Calculated properties

With DFT (LDA), we obtain for orthorhombic Pd₂Nb (space group Immm) (+2.4% biaxial strain in the (001) plane) a D(E) averaged from about 0.2 eV below to about 0.2 eV above EF of 0.654 states/eV per atom and a mean magnitude of the group velocity on the Fermi surface of 5.103 10⁵ m/s.
Calculations on tetragonal Al₄Ag₃LiBa₂ (space group P-4m2) with PBEsol+D3(BJ) yield a D(E) averaged from about 0.2 eV below to about 0.2 eV above EF of 0.643 states/eV per atom.
With TM, we obtain for trigonal V₂NbSe₄Te₂ (space group P3m1) a D(E) averaged from about 0.2 eV below to about 0.2 eV above EF of 0.606 states/eV per atom, a spin polarisation near the Fermi level of -15.51 % and a highest spin moment of any atom of 0.965 Bohr magnetons.
With DFT-HSE06, we obtain for orthorhombic BiBa₃As₄ (space group Immm) (+2.25% uniaxial strain along [001], other dimensions held) (remark: doubtful) a D(E) averaged from about 0.2 eV below to about 0.2 eV above EF of 0.207 states/eV per atom.
With DFT-PBEsol, we obtain for rhombohedral GaAgMgBa (space group R3m) (at 1.5 GPa) a D(E) averaged from about 0.2 eV below to about 0.2 eV above EF of 0.624 states/eV per atom and a mean magnitude of the group velocity on the Fermi surface of 3.477 10⁵ m/s.
Calculations on tetragonal Ni₂CoTi (space group P4/mmm) with r2SCAN+SOC yield a D(E) averaged from about 0.2 eV below to about 0.2 eV above EF of 0.462 states/eV per atom, a highest spin moment of any atom of 0.882 Bohr magnetons and a maximum magnitude of the site-projected orbital moment of 0.033 Bohr magnetons.
With vdW-DF-cx, we obtain for orthorhombic Cu₂CdMgO₄ (space group Cmmm) a D(E) averaged from about 0.2 eV below to about 0.2 eV above EF of 0.388 states/eV per atom.
With rSCAN, we obtain for tetragonal In₄Ti₅Ge (space group P4/mmm) a D(E) averaged from about 0.2 eV below to about 0.2 eV above EF of 0.683 states/eV per atom.
Calculations on orthorhombic FePd₃Co₂ (space group Pmm2) (-0.5% uniaxial strain along [001]) with DFT-PBEsol yield a D(E) averaged from about 0.2 eV below to about 0.2 eV above EF of 0.998 states/eV per atom, a spin polarisation near the Fermi level of -73.10 % and a highest spin moment of any atom of 3.029 Bohr magnetons.
With DFT-r2SCAN, we obtain for cubic Ag₃Pt (space group Pm-3m) (remark: doubtful) a D(E) averaged from about 0.2 eV below to about 0.2 eV above EF of 0.255 states/eV per atom.
With LAK, we obtain for monoclinic Al₅Ni₂Ru₃ (space group P2/m) (+1.5% biaxial strain in the (001) plane) a D(E) averaged from about 0.2 eV below to about 0.2 eV above EF of 0.223 states/eV per atom.
Calculations on tetragonal Pd₄Pt₂ZrHf (space group P4/mmm) (+1.6% biaxial strain in the (110) plane, other dimensions held) with AM05 (remark: doubtful: the average over energy may be far from the value at the Fermi level itself, and can even change the other way) yield a D(E) averaged from about 0.2 eV below to about 0.2 eV above EF of 0.335 states/eV per atom.
With DFT-r2SCAN, we obtain for Cu3Ni (space group P4/mmm) a D(E) averaged from about 0.2 eV below to about 0.2 eV above EF of 0.520 states/eV per atom and a mean magnitude of the group velocity on the Fermi surface of 5.382 10⁵ m/s.
With DFT-PBEsol, we obtain for Pt5LiAg2 (space group I4/mmm) (+1.5% biaxial strain in the (001) plane) a D(E) averaged from about 0.2 eV below to about 0.2 eV above EF of 0.638 states/eV per atom, an E_strained − E_unstrained of 4.566 meV per atom and an average in-plane normal stress (+ tensile, − compressive) of 3.377 GPa.
With HISS, we obtain for cubic PdNb₃ (space group Pm-3n) a D(E) averaged from about 0.2 eV below to about 0.2 eV above EF of 0.782 states/eV per atom, a G_VRH of 91.03 GPa, a Hill-averaged Young's modulus of 238.7 GPa, a second-order elastic constant C11 of 401.5 GPa, a second-order elastic constant C12 of 115.5 GPa and a second-order elastic constant C44 of 66.73 GPa.
Calculations on hexagonal BiAuSr (space group P-6m2) with TM yield a D(E) averaged from about 0.2 eV below to about 0.2 eV above EF of 0.306 states/eV per atom and a mean magnitude of the group velocity on the Fermi surface of 3.890 10⁵ m/s.
With LAK, we obtain for rhombohedral MoTi₄ (space group R-3m) a D(E) averaged from about 0.2 eV below to about 0.2 eV above EF of 0.914 states/eV per atom.
With MS0, we obtain for tetragonal SnCd₃Se₂Te₂ (space group P4mm) (on the lattice of Pb3SnSe2Te2) (remark: doubtful: a control may not isolate what it is meant to, or may not be quite as described) a D(E) averaged from about 0.2 eV below to about 0.2 eV above EF of 0.288 states/eV per atom.
With rVV10, we obtain for orthorhombic IrV₅ (space group Cmmm) (at 8 GPa) a D(E) averaged from about 0.2 eV below to about 0.2 eV above EF of 0.795 states/eV per atom.
Calculations on tetragonal SnScO (space group P4/nmm) with DFT-HSE06 yield a D(E) averaged from about 0.2 eV below to about 0.2 eV above EF of 0.199 states/eV per atom.
Calculations on delta1-molybdenum mononitride with OFR2 yield a D(E) averaged from about 0.2 eV below to about 0.2 eV above EF of 0.549 states/eV per atom and a mean magnitude of the group velocity on the Fermi surface of 6.244 10⁵ m/s.
Calculations on tetragonal SnAg₄La₅ (space group P4/mmm) with DFT-PBEsol yield a D(E) averaged from about 0.2 eV below to about 0.2 eV above EF of 1.046 states/eV per atom.
Calculations on tetragonal Co₄TiGe₃ (space group I4/mmm) with AM05 yield a D(E) averaged from about 0.2 eV below to about 0.2 eV above EF of 0.959 states/eV per atom, a spin polarisation near the Fermi level of -48.88 % and a highest spin moment of any atom of 0.573 Bohr magnetons.
With DFT-PBEsol, we obtain for tetragonal GaRh₂V (space group I4/mmm) a D(E) averaged from about 0.2 eV below to about 0.2 eV above EF of 0.832 states/eV per atom, a mean magnitude of the group velocity on the Fermi surface of 2.443 10⁵ m/s, a spin polarisation near the Fermi level of 33.61 % and a highest spin moment of any atom of 0.218 Bohr magnetons.